DFT results

Crystal & Space group & lab value & Method & Result \\
\hline
intermetallic MgCo$_{2}$ & #227 & - & r2SCAN & crystal density 5.94 g cm⁻³; energy above the convex hull of competing phases 24 meV per atom; crystal binding energy relative to isolated atoms 3.70 eV per atom; density of states at the Fermi level 0.67 per eV per atom \\
strontium iodide (SrI$_{2}$) & #227 & SrI2 (Pbca): density = 4.55 g/cm³, cohesive energy = 3.23 eV per atom (heats of formation) & r2SCAN+rVV10 & crystal density 4.01 g cm⁻³; energy above the convex hull of competing phases 26 meV per atom; crystal binding energy relative to isolated atoms 3.54 eV per atom \\
bismuth magnesium hafnium oxide (Bi$_{2}$MgHfO$_{6}$) & #146 & - & r2SCAN & crystal density 8.82 g cm⁻³; energy above the convex hull of competing phases 39 meV per atom; crystal binding energy relative to isolated atoms 5.30 eV per atom \\
manganese beryllium boride (MnBeB) & #62 & - & r2SCAN & crystal density 5.20 g cm⁻³; crystal binding energy relative to isolated atoms 4.74 eV per atom; density of states at the Fermi level 0.31 per eV per atom \\
Si$_{2}$H$_{6}$S & #34 & - & r2SCAN+rVV10 & crystal density 1.30 g cm⁻³; energy above the convex hull of competing phases 0 meV per atom; crystal binding energy relative to isolated atoms 3.10 eV per atom \\
intermetallic LaPdBi$_{2}$ & #129 & - & r2SCAN+rVV10 & crystal density 10.17 g cm⁻³; energy above the convex hull of competing phases 4 meV per atom; crystal binding energy relative to isolated atoms 4.26 eV per atom; density of states at the Fermi level 0.67 per eV per atom \\
thallium aluminum telluride (TlAl$_{3}$Te$_{6}$) & #6 & - & r2SCAN & crystal density 3.83 g cm⁻³; crystal binding energy relative to isolated atoms 3.00 eV per atom \\
KLa(O2)2 & I-42d & - & r2SCAN & crystal density 3.93 g cm⁻³; energy above the convex hull of competing phases 101 meV per atom; crystal binding energy relative to isolated atoms 4.63 eV per atom \\
LaI & P63/mmc & - & r2SCAN+rVV10 & crystal density 6.73 g cm⁻³; crystal binding energy relative to isolated atoms 4.13 eV per atom \\
intermetallic LiAu & #227 & - & PBE & crystal density 10.25 g cm⁻³; energy above the convex hull of competing phases 60 meV per atom; crystal binding energy relative to isolated atoms 2.81 eV per atom; density of states at the Fermi level 0.36 per eV per atom \\
thorium manganese boride (ThMn$_{2}$B$_{2}$) & #139 & - & r2SCAN & crystal density 8.83 g cm⁻³; energy above the convex hull of competing phases 75 meV per atom; crystal binding energy relative to isolated atoms 5.26 eV per atom; density of states at the Fermi level 0.73 per eV per atom \\
GeAs$_{2}$Te$_{4}$ & #166 & density = 6.26 g/cm³ (trigonal, X-ray density) & r2SCAN+rVV10 & crystal density 6.74 g cm⁻³; energy above the convex hull of competing phases 168 meV per atom; crystal binding energy relative to isolated atoms 2.74 eV per atom; density of states at the Fermi level 0.40 per eV per atom \\